| Formula | Space group | System | Method | Result |
|---|---|---|---|---|
| Y5GeTe4 | - | (001) film, about 9 Å thick, with La for the outermost Y | HSE | electronic density of states near the Fermi level (within about 0.2 eV) 0.367 states/eV per atom |
| Y6RuRh5 | Cmmm | - | r2SCAN+SOC | electronic density of states near the Fermi level (within about 0.4 eV) 0.387 states/eV per atom |